Simulation summary

formula; symmetry; system; functional; remark; calculated E_g [eV]; experiment
TiMg; P4/mmm, tetragonal; -; r²SCAN+rVV10; -; 0.00; -
Cs₂PbSe₃; C2/m, monoclinic; on the lattice of Cs2SnSe3; PBE0; -; 2.55; -
RuFe₂Pd; P4/mmm, tetragonal; -; AM05; doubtful; 0.00; -
GaB₃P₄; P4̄3m, cubic; -; HSE06@PBE; -; 1.15; -
Pt₂AgZn; Pmmm, orthorhombic; +2% biaxial strain in the (100) plane, other dimensions held; DFT-PBEsol; -; 0.00; -
LiCu₇O₄; P2/m, monoclinic; -; B3LYP; -; 2.74; -
rock-salt ScN; Fm-3m; -; DFT-r2SCAN; -; 0.33; band gap 0.9 eV
Al₅InN₆; P31m, trigonal; +1.5% biaxial strain in the (0001) plane; DFT-PBE; -; 2.70; -
YSc₇N₈; P2/m, monoclinic; -4.5% biaxial strain in the (001) plane; revPBE; -; 0.00; -
rock-salt BaS; Fm-3m; +1% uniaxial strain along [110]; AM05; -; 2.30; unstrained BaS (Fm-3m): band gap 3.78 eV
ordered Sn₀.₅Ge₀.₅Se; P2₁/m, monoclinic; -; HSE06@PBE; -; 0.98; -
TlGaTeSe; Ima2; -; DFT-PBEsol; -; 0.19; -